Computed values

formula, case, method, remark, result
amorphous 3:1:2 indium-gallium-zinc oxide, "Zn atom (bonded to 5 O at 2.02 to 2.12 Å), defect-free quenched configuration #4", HSE06 on r2SCAN geometries, such values missed their lab check; a learned potential made the glass, quadrupole coupling C_Q of ⁶⁷Zn -18.3 MHz
C_i near the SiO2/4H-SiC(11-20) interface, "0.9 Å into the 4H-SiC from interface 1, bonded to 1 C + 2 Si at charge +2, bonded to 1 C + 3 Si at charge -2", DFT-HSE06, one site in one model, "net spin moment (charge state -2) 0.00 μB; length of the C atom's shortest bond, to C (charge state -2) 1.48 Å; intrinsic atomic orbital (IAO) charge of the C atom (charge state -2) -0.95 e"